According to r2SCAN on HSE06 geometries, Oᵢ in bixbyite In₂O₃ (charge -1, spin 1/2, about C1 symmetry, nucleus: In with 6 O at 2.14 to 2.23 Å, 3.64 Å from the atom with the most spin) (remark: this charge is never the stable one; the isotropic part lacks core polarization) has an isotropic part of the ¹¹⁵In hyperfine interaction of -57.3 MHz and a ¹¹⁵In dipolar hyperfine coupling T (A∥ = A_iso + 2T) of 1.13 MHz.
At the PBEsol on HSE06 geometries level, the Hf_In–Oᵢ center in indium gallium zinc oxide (InGaZnO₄) (P2/m, monoclinic) (Ga and Zn ordered in rows, charge 0, spin 1/2, on the In site with 6 O at a mean 2.19 Å, about Cs symmetry, nucleus: In with 6 O at 2.08 to 2.31 Å, 2.08 Å from the atom with the most spin, mean of 2 alike) (remark: this charge is never the stable one; the isotropic part lacks core polarization) shows an isotropic part of the ¹¹⁵In hyperfine interaction of -88.6 MHz and a ¹¹⁵In dipolar hyperfine coupling T (A∥ = A_iso + 2T) of -1.08 MHz.
According to DFT-HSE06, V_P in ZB InP (charge 0, spin 1/2, about D2d symmetry, nucleus: In with 4 P at 2.56 to 2.57 Å, 4.33 Å from the atom with the most spin, mean of 8 alike) (remark: this charge is never the stable one; a mean over unlike nuclei or directions; the isotropic part lacks core polarization) has an isotropic part of the ¹¹⁵In hyperfine interaction of 62.6 MHz and a ¹¹⁵In dipolar hyperfine coupling T (A∥ = A_iso + 2T) of 4.12 MHz.